Compound; Symmetry; Case; Method; Lowest optical phonon at the zone centre (negative if imaginary) [cm⁻¹]
ordered In₀.₅Ga₀.₅N; Pmc2₁, No. 26; +1.5% strain along the [010] axis, no transverse cell relaxation; PET-MAD-S 1.6 (machine-learned potential); 92.33